formula & system & functional & remark & O 1s BE shift (initial state only) vs. mean O BE of the defect-free film [eV] & initial-state contribution to the O 1s binding energy shift, referenced to the same atom with no defect present [eV] \\
\hline
a-InGaZnO (In:Ga:Zn = 1:4:1) & O atom (neighbours Ga at 1.86 Å (which has 4 O), Ga at 1.89 Å (4 O), Ga at 2.06 Å (4 O); H at 2.28 Å; 2.28 Å from the defect) at interstitial H (charge -1; as H on metal; nearest metals Ga at 1.7 Å, Ga at 1.8 Å, Ga at 2.6 Å, Zn at 2.7 Å and In at 3.1 Å) & DFT (r2SCAN) & not checked against measurements; a learned potential made the glass; usually not the lowest form at this charge; without the cell's charged background, about 0.2 eV higher per unit of positive charge; with the core hole its sign may differ & -0.18 & -0.53 \\
amorphous Ga-Zn mixed oxide with a molar Ga-to-Zn ratio of 1:5 & O atom (bonded to 4 Zn; 2.71 Å from the defect) at an O vacancy with one H 2.1 Å away (charge -1; as H on metal; the missing O was bonded to 1 Ga and 2 Zn; the metals nearest to the vacant site are Ga at 1.4 Å, Zn at 1.7 Å, Zn at 1.7 Å, Zn at 2.9 Å and Ga at 3.2 Å) & DFT (r2SCAN) & not checked against measurements; a learned potential made the glass; metals trap two of the electrons, and in HSE06 such forms are almost never as stable as charge +1; without the cell's charged background, about 0.2 eV higher per unit of positive charge; with the core hole its sign may differ & 0.40 & -0.28 \\
amorphous In-Ga mixed oxide with a molar In-to-Ga ratio of 2:1 & O atom (bonded to 3 In; 3.15 Å from the defect) at an O vacancy holding two H (charge 0; as two H on metals; the missing O was bonded to 4 In; nearest metals In at 2.2 Å, In at 2.2 Å, In at 2.3 Å, In at 2.4 Å and Ga at 3.7 Å) & DFT (r2SCAN) & not checked against measurements; a learned potential made the glass; with the core hole its sign may differ & -0.37 & -0.09 \\
amorphous Ga-Zn mixed oxide with a molar Ga-to-Zn ratio of 1:2 & O atom (bonded to 1 Ga and 2 Zn; to 2 Ga and 1 Zn without the defect; 3.77 Å from the defect) at interstitial H (charge -1; as a hydroxyl; nearest metals Zn at 2.2 Å, Zn at 2.4 Å, Zn at 2.4 Å, Zn at 2.5 Å and Zn at 2.6 Å) & DFT (r2SCAN) & not checked against measurements; a learned potential made the glass; metals trap two of the electrons, and in HSE06 such forms are almost never as stable as charge +1; includes a lasting rearrangement of the glass; without the cell's charged background, about 0.2 eV higher per unit of positive charge; with the core hole its sign may differ & -0.74 & -0.99 \\
amorphous InGaZnO4 (cooled at 3 K/ps) & O atom (bonded to 2 In and 2 Ga; 2.99 Å from the defect) at interstitial H (charge -1; as H on metal; nearest metals In at 1.8 Å, Zn at 2.5 Å, Ga at 2.9 Å, In at 3.1 Å and Ga at 3.1 Å) & DFT (r2SCAN) & not checked against measurements; a learned potential made the glass; usually not the lowest form at this charge; includes a lasting rearrangement of the glass; without the cell's charged background, about 0.2 eV higher per unit of positive charge; with the core hole its sign may differ & 0.38 & -0.34 \\
a-InGaZnO (In:Ga:Zn = 4:1:1) & O atom (bonded to 4 In; to 2 In and 1 Ga without the defect; 1.91 Å from the defect) at an O vacancy with one H 3.5 Å away (charge -1; as H on metal; the missing O was bonded to 2 In and 1 Ga; the metals nearest to the vacant site are In at 1.7 Å, In at 1.8 Å, In at 2.1 Å, In at 3.0 Å and In at 3.6 Å) & DFT (r2SCAN) & not checked against measurements; a learned potential made the glass; it may ionize in a larger cell; metals trap two of the electrons, and in HSE06 such forms are almost never as stable as charge +1; without the cell's charged background, about 0.2 eV higher per unit of positive charge; with the core hole its sign may differ & 0.01 & -0.01 \\
amorphous Ga-Zn mixed oxide with a molar Ga-to-Zn ratio of 1:1 & O atom (bonded to 1 Ga and 2 Zn; 3.24 Å from the defect) at interstitial H (charge +1; as a hydroxyl; nearest metals Ga at 2.4 Å, Zn at 2.4 Å, Ga at 3.0 Å, Zn at 3.1 Å and Zn at 3.5 Å) & DFT (r2SCAN) & not checked against measurements; a learned potential made the glass; without the cell's charged background, about 0.2 eV higher per unit of positive charge; with the core hole its sign may differ & -0.31 & 0.09 \\
a-InGaZnO (In:Ga:Zn = 3:1:1) & O atom (bonded to 3 In; 3.00 Å from the defect) at an O vacancy with one H 3.6 Å away (charge -1; as H on metal; the missing O was bonded to 2 In and 1 Zn; the metals nearest to the vacant site are In at 1.6 Å, In at 2.1 Å, In at 2.2 Å, Zn at 2.6 Å and Zn at 3.1 Å) & DFT (r2SCAN) & not checked against measurements; a learned potential made the glass; it may ionize in a larger cell; metals trap two of the electrons, and in HSE06 such forms are almost never as stable as charge +1; without the cell's charged background, about 0.2 eV higher per unit of positive charge; with the core hole its sign may differ & -0.44 & 0.08 \\
amorphous In-Zn mixed oxide with a molar In-to-Zn ratio of 1:3 & O atom (of a hydroxyl; neighbours Zn at 1.99 Å (which has 4 O), In at 2.22 Å (4 O), Zn at 2.42 Å (5 O); H at 0.978 Å; 0.98 Å from the defect) at interstitial H (charge -1; as a hydroxyl; nearest metals Zn at 2.5 Å, In at 2.5 Å, Zn at 2.6 Å, In at 2.7 Å and Zn at 2.7 Å) & DFT (r2SCAN) & not checked against measurements; a learned potential made the glass; it may ionize in a larger cell; metals trap two of the electrons, and in HSE06 such forms are almost never as stable as charge +1; without the cell's charged background, about 0.2 eV higher per unit of positive charge; with the core hole its sign may differ & -0.08 & -0.12 \\
amorphous In-Zn oxide (In:Zn = 1:1) & O atom (bonded to 3 In and 1 Zn; 3.91 Å from the defect) at interstitial H (charge +1; as a hydroxyl; nearest metals Zn at 2.2 Å, In at 2.6 Å, In at 2.7 Å, In at 2.7 Å and In at 2.9 Å) & DFT (r2SCAN) & not checked against measurements; a learned potential made the glass; without the cell's charged background, about 0.2 eV higher per unit of positive charge; with the core hole its sign may differ & 0.02 & 0.04 \\
amorphous In-Ga mixed oxide with a molar In-to-Ga ratio of 1:1 & O atom (bonded to 1 In and 2 Ga; 2.40 Å from the defect) at interstitial H (charge -1; as a hydroxyl; nearest metals Ga at 2.6 Å, In at 2.6 Å, In at 2.6 Å, Ga at 3.1 Å and In at 3.2 Å) & DFT (r2SCAN) & not checked against measurements; a learned potential made the glass; it may ionize in a larger cell; metals trap two of the electrons, and in HSE06 such forms are almost never as stable as charge +1; includes a lasting rearrangement of the glass; without the cell's charged background, about 0.2 eV higher per unit of positive charge; with the core hole its sign may differ & 0.31 & 0.01 \\
a-InGaZnO (In:Ga:Zn = 2:3:1) & O atom (bonded to 1 In and 2 Ga; 3.55 Å from the defect) at interstitial H (charge -1; as a hydroxyl; nearest metals Ga at 2.3 Å, Ga at 2.4 Å, In at 2.7 Å, In at 2.8 Å and In at 3.0 Å) & DFT (r2SCAN) & not checked against measurements; a learned potential made the glass; metals trap two of the electrons, and in HSE06 such forms are almost never as stable as charge +1; includes a lasting rearrangement of the glass; without the cell's charged background, about 0.2 eV higher per unit of positive charge; with the core hole its sign may differ & -0.69 & -0.08 \\